compound & symmetry & case & method & remark & result & experimental value \\
\hline
La$_4$Ag$_2$O & I4/mmm & - & HSEsol & - & density of states within about 0.2 eV of the Fermi level 0.693 states/eV per atom & - \\
Pd$_2$Au$_5$Ag$_2$ & C2/m & - & DFT-LDA & - & density of states within about 0.4 eV of the Fermi level 0.326 states/eV per atom & - \\
Sn$_6$GeO$_8$ & P6$_3$mc & neutral native Ge interstitial, 30 atoms per supercell, pure elements as reference & MACE-MPA-0 (machine-learned potential) & - & defect formation energy 1.13 eV & - \\
Y$_3$ScC$_2$Se$_2$(11$\bar{2}$0) & P3m1 & film 9.1 angstroms in thickness & DFT-LDA & - & computed band gap 0.26 eV & - \\
LiCl$_2$ & P$\bar{1}$ & Mg on the Li site, 1 of 8 replaced & DFT-LDA & - & net spin moment of the cell 1 μB; largest spin moment on one atom 0.428 μB & - \\
YB$_2$C$_2$(101) & I4/mcm & film 8.5 angstroms in thickness & optB86b-vdW & doubtful: it includes the strain energy of another functional's geometry & surface energy 1.94 J/m2 & - \\
WMo$_2$Si$_6$ & Fmmm & - & PET-MAD-S 1.6 (machine-learned potential) & - & volume 13.3 Å³/atom & - \\
Ca$_2$PtAl$_3$ & P6$_3$/mmc & neutral vacancy on the Ca sublattice, 36 atoms per supercell, pure elements as reference & r²SCAN & - & defect formation energy 2.02 eV & - \\
RhAuCuZn(110) & F$\bar{4}$3m & film 6.4 angstroms in thickness & GGA-PBEsol & - & density of states within about 0.2 eV of the Fermi level 0.502 states/eV per atom & - \\
ordered KI$_{0.5}$Br$_{1.5}$ & C2/m & - & GGA-PBEsol & - & highest zone-centre vibration of the computed cell 187.3 cm⁻¹; energy of mixing from KBr2 and KI2 in the C2/m structure -66.97 meV/atom & - \\
Pt$_3$Al & P4/mbm & Zn on the Al site, 12.5% Zn substitution & HSE & doubtful: the k-mesh, or the interpolation on it, may be too coarse & density of states within about 0.4 eV of the Fermi level 0.426 states/eV per atom & - \\
Nb$_2$Mn$_3$Ge & P6$_3$/mmc & - & PBEsol+SOC & - & density of states within about 0.4 eV of the Fermi level 1.081 states/eV per atom; largest spin moment on one atom 1.215 μB; largest orbital moment on one atom, in size 0.001 μB & - \\
Sr2CN2F2 & P-3m1 & (11-20) surface, 8.0 Å film & DFT-LDA & - & ionization energy 4.41 eV & - \\
Cu$_5$Zn$_2$Al & - & (100)-oriented film, film thickness ca. 7 Å, Miller indices {110} referred to the underlying tetragonal lattice & GGA-PBEsol & - & work function 4.48 eV & - \\
Sr$_5$Al$_5$Sn & P$\bar{6}$m2 & neutral vacancy on the Al sublattice (6-fold site), 44 atoms per supercell, pure elements as reference & MACE-MPA-0 (machine-learned potential) & - & defect formation energy 1.45 eV & - \\
Ta$_2$RuPt(001) & C2/m & film 4.8 angstroms in thickness & PET-OMat-S (machine-learned potential) & - & surface energy 1.92 J/m2 & - \\
ordered SrGaTa$_{0.5}$Nb$_{0.5}$O$_5$ & P$\bar{1}$ & - & HSE & - & computed band gap 4.88 eV & - \\
HfPtPd$_2$(100) & I4/mmm & film 5.9 angstroms in thickness & HSE & doubtful: it includes the strain energy of another functional's geometry & surface energy 2.04 J/m2 & - \\
CaCoMnGe2 & I-4m2 & (100) surface, 7.9 Å film & r²SCAN & doubtful: it includes the strain energy of another functional's geometry & surface energy 1.43 J/m2 & - \\
HfMoN2 & P-6m2 & - & PET-MAD-S 1.6 (machine-learned potential) & - & bulk modulus 204 GPa & - \\
alpha-SrGeP$_2$O$_8$ & - & neutral vacancy on the P sublattice, calculated in a cell of 48 atoms & HSE & - & computed widest gap near the Fermi level 2.683 eV; computed gap between filled and empty levels 2.325 eV; net spin moment of the cell 1 μB; largest spin moment on one atom 0.794 μB & - \\
TiNi7 & Fm-3m & - & r²SCAN & - & lattice constant a 7.058 Å & - \\
TaCrP & P31m & - & r²SCAN & - & lattice constant a 6.423 Å; lattice constant c 3.310 Å & - \\
Ti$_3$Ru & Immm & - & GGA-PBEsol & - & volume 15.2 Å³/atom & - \\
Fe$_9$CoPt$_2$ & P4/mmm & Al on the Fe site (site 1 of 4), 1 of 18 replaced & GGA-PBEsol & - & density of states within about 0.4 eV of the Fermi level 0.792 states/eV per atom; spin polarisation near the Fermi level -36.13 %; net spin moment of the cell 49.01 μB; largest spin moment on one atom 2.802 μB & - \\
Ta6W5Al & Immm & (001) surface, 6.8 Å film & EAM (force field) & - & surface energy 2.33 J/m2 & - \\
W5Mo7 & P2/m & neutral W-on-Mo antisite (site 4 of 4), 24-atom cell, Mo-rich & r²SCAN+SOC & doubtful: it includes the strain energy of another functional's geometry & defect formation energy 0.00 eV & - \\
In$_2$Al$_2$BAs$_5$(11$\bar{2}$0) & R3m & film 4.0 angstroms in thickness & HSE & - & ionization energy 5.63 eV & - \\
HfZr4CN4 & Imm2 & - & r²SCAN & - & volume 12.2 Å³/atom & - \\
Ti$_4$ZnN$_2$ & Cmcm & neutral interstitial O atom, calculated in a cell of 42 atoms & r²SCAN+D3(BJ) & - & density of states within about 0.4 eV of the Fermi level 0.431 states/eV per atom & - \\
zinc-blende ZnS & F-43m & - & HSE & - & lattice constant a 5.425 Å & a = 5.405 Å (zincblende) \\
BaPtS6 & P-1 & neutral S vacancy (next to 1 Pt and 1 S), 24-atom cell, from the pure elements & r²SCAN & - & defect formation energy 1.67 eV & - \\